When HfGeN2O (I4mm) (with the lattice vectors of HfZrN2O) is calculated with SCAN+rVV10, the average DOS within approximately ±0.2 eV of the Fermi level is 0.063 states/eV per atom.

We ran HSE12s on Mo2AuC (R3m) and found that its average DOS within approximately ±0.2 eV of the Fermi level is 0.627 states/eV per atom and its average Fermi velocity is 3.694 10⁵ m/s.